Crystal; Case; Functional; Remark; Result
fluorinated rutile SnO2(110) (4.7 nm⁻² terminal F, 4.7 nm⁻² bridging F); etch step *SnF2 + *O + HF(g) + HF(g) → *SnF2-F + *O-H + HF(g) (HF splitting its H-F bond over SnF2 and O, with a second HF as the proton's relay), initial-state d(Sn–O) = 2.02, 2.02, 2.03, 2.03 Å, d(Sn–F) = 2.08, 2.08 Å, 1.29 nm² surface cell; r²SCAN+rVV10; "not checked against measurements; sensitive to the slab's thickness"; "forward barrier from the adsorbed state 1.17 eV; TS energy relative to isolated reactants 0.19 eV; backward barrier from the surface-bound products 0.03 eV; max(E_later − E_earlier) over all pairs of states on the reaction pathway, desorption included 1.86 eV"
gas-phase reaction Cu(acac)2 + O → Cu(CH3C(O)CHC(CH2)O)(acac) + OH; acac: acetylacetonate; PBE0-D3(BJ)//ωB97X-D3(BJ); the same calculation in ωB97M-V missed its lab check on activation energies; Δ‡H at 298 K (quartet path, vs. separated reactants) -2.3 kJ/mol
hydroxylated Al2O3(0001) of the α phase, with 15.3 bridging OH groups per nm²; "reaction O-H* + (O)2GaMe* → (O)3Ga* + CH4 (later ligand exchange; following O-H* + GaMe3 → O-GaMe2* + CH4 and then O-H* + O-GaMe2* → (O)2GaMe* + CH4; the grafted Ga is bonded to two O and one OH of the surface), 1.37 nm² surface cell"; HSE06-D3(BJ)//r²SCAN+rVV10; -; E_LUMO of the reacted slab vs. vacuum (any gas-phase product removed) -0.83 eV
bare rutile TiO2(110); "surface Ti atom (bonded to 5 O, and to C of the adsorbate; 0.9 Å below the adsorbate-free surface's top heavy atom) beside the adsorbed product of the step ZnEt2 → ZnEt* + Et*, coverage 0.87 per nm²"; r²SCAN on r²SCAN+rVV10 geometries; "the product may have lower forms; less sure, as electrons probably drifted into a level that the hole pulls down"; Bader atomic charge q(Ti) in the core-hole final state, hole charge counted 1.96 e